Computed values

Crystal & Theory & Result \\
\hline
CCHCHCHCHC* on Rh(111) & rev-vdW-DF2 & shortest bond from adsorbate C to surface Rh 1.97 Å; longest C-C bond length within the adsorbate 1.47 Å \\
Al/Rh-terminated RhAl(110) with adsorbed COH & rev-vdW-DF2 & shortest bond from adsorbate C to surface Rh 1.96 Å; C-O bond length within the adsorbate 1.31 Å; O-H bond length within the adsorbate 0.98 Å \\